DFT results

Formula & Case & Theory & Length of the new As-Si bond in the product [Å] \\
\hline
Si(100)-(2×1), with one H on each dimer atom & reaction Si-H* + AsH3 → Si-AsH2* + H2, 1.18 nm² cell & r²SCAN+rVV10 & 2.38 \\